Computed values

## Ag2CdGeTe4 in I-4
r2SCAN for the defects, against the other code's G0W0 band edges results
p-type doping limit above G0W0's valence-band top: 0.34 eV
n-type doping limit below G0W0's conduction-band bottom: -0.16 eV

## Mg₆SiO₈ in Fm3̄m, No. 225
r2SCAN for the defects, against the other code's G0W0 band edges results
p-type doping limit above G0W0's valence-band top: 2.92 eV
n-type doping limit below G0W0's conduction-band bottom: 1.93 eV

## BaSe₃ in P4̄2₁m, No. 113
r2SCAN+rVV10 for the defects, against the other code's G0W0 band edges results
p-type doping limit above G0W0's valence-band top: 0.14 eV
n-type doping limit below G0W0's conduction-band bottom: 0.09 eV

## Sc₂O₂S in P6₃/mmc, No. 194
r2SCAN for the defects, against the other code's G0W0 band edges results
p-type doping limit above G0W0's valence-band top: 0.56 eV
n-type doping limit below G0W0's conduction-band bottom: -0.36 eV

## NaGaSi₂O₆ clinopyroxene
r2SCAN for the defects, against the other code's G0W0 band edges results
p-type doping limit above G0W0's valence-band top: 2.44 eV
n-type doping limit below G0W0's conduction-band bottom: 1.53 eV